{"formula": "Pb2CGe(11-20) slab", "sg": "R3m, rhombohedral", "case": "t_film = 6.1 Å", "xc": "r2SCAN+SOC", "remark": "doubtful: it includes the strain energy of another functional's geometry", "surface formation energy [J/m^2]": -0.12}
{"formula": "HfZrO4", "sg": "Cmmm", "case": "(100) surface, 10.2 Å film", "xc": "DFT-r2SCAN", "surface formation energy [J/m^2]": 1.32}
{"formula": "IrTe2", "sg": "C2/m", "case": "(110) surface, 9.3 Å film", "xc": "optB88-vdW", "surface formation energy [J/m^2]": 1.12}
{"formula": "GeSiN2O(010) slab", "sg": "Cc, monoclinic", "case": "t_film = 5.7 Å", "xc": "DFT-PBE", "surface formation energy [J/m^2]": 1.72}
{"formula": "PtCuAl3(11-20) slab", "sg": "P3m1, trigonal", "case": "t_film = 4.2 Å", "xc": "SevenNet-0 (machine-learned potential)", "surface formation energy [J/m^2]": 1.06}
{"formula": "Ag2Ni3Sn2(001) slab", "sg": "C2/m, monoclinic", "case": "t_film = 10.2 Å", "xc": "PET-OMat-S (machine-learned potential)", "surface formation energy [J/m^2]": 1.01}
{"formula": "TiCu2Al(110) slab", "sg": "P4mm, tetragonal", "case": "t_film = 10.3 Å", "xc": "DFT-PBE", "surface formation energy [J/m^2]": 1.51}
{"formula": "ScInN2(001) slab", "sg": "I4_1/amd, tetragonal", "case": "t_film = 4.5 Å", "xc": "PET-MAD-S 1.6 (machine-learned potential)", "surface formation energy [J/m^2]": 1.11}
{"formula": "hcp Hf(10-10) slab", "case": "t_film = 5.5 Å", "xc": "DFT-PBE", "remark": "doubtful: it includes the strain energy of another functional's geometry", "surface formation energy [J/m^2]": 1.89}
{"formula": "Fe4Ni(110) slab", "sg": "I4/m, tetragonal", "case": "t_film = 4.4 Å", "xc": "DFT-r2SCAN", "remark": "doubtful: it includes the strain energy of another functional's geometry", "surface formation energy [J/m^2]": 2.72}
{"formula": "Co2AlSi2(0001) slab", "sg": "P-3m1, trigonal", "case": "t_film = 9.3 Å", "xc": "MACE-MPA-0 (machine-learned potential)", "surface formation energy [J/m^2]": 1.63}
{"formula": "cubic Ag2O", "sg": "Pn-3m", "case": "(111) surface, 5.4 Å film", "xc": "DFT (LDA)", "remark": "doubtful: it includes the strain energy of another functional's geometry", "surface formation energy [J/m^2]": 0.77}